r²SCAN+rVV10 run on hafnium oxide (101) [P4_2/nmc]/hafnium disulfide monolayer stack (remark: this method missed its lab check) finished: out-of-plane static permittivity of the film's bulk crystal = 66.3, electronic contribution to the film material's bulk dielectric constant along the normal = 4.78
r²SCAN+rVV10 run on P63/mmc Co(0001) on R-3 MgTiO3(0001) finished: closest atomic contact across the interface = 2.74 Å, interface dipole potential step ΔV = 1.43 eV
r²SCAN+rVV10 run on Au(111) on NaCl(001) (rock salt structure) (remark: this method failed a lab check: a work of adhesion's change between two substrates) finished: work of interfacial separation per unit area = 0.40 J/m2, work of adhesion (lesser of the work of separation and twice the metal surface energy) = 0.40 J/m2, Young–Dupré contact angle = 132 °
r²SCAN+rVV10 run on ScRh3(100) [Pm-3m]/titanium nitride (100) [Fm-3m] stack finished: interface separation energy = 2.88 J/m2, closest atomic contact across the interface = 2.23 Å, contact potential Vc = 2.20 eV
r²SCAN+rVV10 run on silver indium sulfide (110) [I-42d] on a magnesium germanium arsenide (110) [I-42d] substrate (remark: not checked against measurements) finished: valence band offset (AgInS2 relative to MgGeAs2) = -0.40 eV, conduction band offset (AgInS2 relative to MgGeAs2) = -0.83 eV
r²SCAN run on tungsten disilicide on indium arsenide (100) finished: interface energy E_int = 2.16 J/m2
r²SCAN+rVV10 run on calcium(111) [Fm-3m]/PdCoO2(01-12) [R-3m] stack finished: interface separation energy = 2.66 J/m2, closest atomic contact across the interface = 2.12 Å, contact potential Vc = -1.84 eV
r²SCAN run on lanthanum monoselenide on germanium(100) finished: interface energy E_int = 0.60 J/m2
r²SCAN+rVV10 with HSE06 band edges run on gold(110)/zirconium nitride chloride monolayer contact (remark: this method failed a lab check: a barrier's change between two contacts, against spectra) finished: n-type barrier height = 0.219 eV, p-type barrier height = 2.663 eV
r²SCAN+rVV10 run on gallium phosphide (100) [F-43m]/bismuth dioxide (100) [C2/c] stack finished: interface separation energy = 4.54 J/m2, closest atomic contact across the interface = 1.52 Å, interface dipole potential step ΔV = 0.61 eV
r²SCAN run on Mo3Os on Cd2SeTe(110) finished: interface energy E_int = 1.49 J/m2
r²SCAN with hybrid band edges run on P0.6Sc0.4O2.1/gallium nitride interface (remark: a learned potential made the glass) finished: VBO (barrier for holes from GaN into P0.6Sc0.4O2.1) = 1.424 eV
r²SCAN with HSE06 band edges run on Hf2Pd on aluminum nitride (0001) (remark: this method failed its lab check) finished: n-type barrier height = 2.85 eV, p-type barrier height = 2.76 eV
r²SCAN run on Na on c-BN(001) finished: interface energy E_int = 4.12 J/m2
r²SCAN+rVV10 with HSE06 band edges run on Cmcm ScGe(010) on R-3m RbNdS2(10-14) (remark: this method failed a lab check: a barrier's change between two metals on one substrate; 4f levels left out) finished: n-type barrier height = 0.27 eV, p-type barrier height = 2.81 eV
r²SCAN+rVV10 run on P6422 TaSi2(10-10) on C2/m In2Ge2O7(010) (remark: this method failed a lab check: work of separation) finished: interface separation energy = 2.43 J/m2
r²SCAN run on interfacial carbon impurity on silicon lattice sites, Ti5Si3(10-11) on Si(001), 1.69×10¹⁴ per cm² (remark: another sort of site lies lower; the contact is strongly strained; a lone dopant may differ; an idealized interface; this method failed its lab check) finished: energy change on moving the impurity from the main interface site to a substitutional site in the silicon interior = 1.03 eV, relative energy (Si site in the 7th atomic layer of Si vs. main interface site) = 0.99 eV, energy at the substitutional site in the third Si atomic layer relative to the main interface site = 0.37 eV, energy with respect to the main interfacial site when replacing Si in the first atomic layer of silicon = 0.72 eV, energy relative to the main interface site (Si site, third atomic layer of Ti5Si3) = 0.00 eV, E(interstitial at interface) − E(main interface site) = -0.79 eV
r²SCAN run on S in place of As at the interface of TiN(001) on In0.5Ga0.5As(001), 1.44×10¹⁴ per cm² (remark: the Fermi level reaches a band edge; an idealized interface; this method failed its lab check on Si and Ge) finished: barrier height for electrons (ΦB,n) = -0.12 eV, hole Schottky barrier height = 0.41 eV
HSE run on Sn in place of Si at the interface of PtSi(001) on Si(001), 0.84×10¹⁴ per cm² (remark: an idealized interface; the same calculation in r2SCAN failed its lab check) finished: barrier height for electrons (ΦB,n) = 0.98 eV, hole Schottky barrier height = 0.17 eV
r²SCAN+rVV10 with HSE06 band edges run on tantalum dioxide (100) [P4_2/mnm]/hafnium disulfide (0001) [P-3m1] (remark: this method failed a lab check: a barrier's change between two metals on one substrate) finished: n-type barrier height = 0.27 eV, p-type barrier height = 1.58 eV
HSE run on interfacial germanium impurity on silicon lattice sites, NiSi(001) on Si(001), 1.12×10¹⁴ per cm² (remark: an idealized interface; the same calculation in r2SCAN failed its lab check) finished: change in n-type Schottky barrier height (doped − undoped) = -0.01 eV
r²SCAN run on VB2 on AlN(10-10) finished: interface energy E_int = 2.85 J/m2
r²SCAN+rVV10 with HSE06 band edges run on gallium phosphide (110) [F-43m] on a rubidium chloride (110) [Fm-3m] substrate finished: valence band offset (GaP relative to RbCl) = 3.99 eV, conduction band offset (GaP relative to RbCl) = -0.09 eV
r²SCAN+rVV10 run on zinc telluride (110) [F-43m]/Ba2OTe(001) [P4/nmm] stack finished: interface separation energy = 0.26 J/m2, closest atomic contact across the interface = 2.64 Å, interface dipole potential step ΔV = 0.88 eV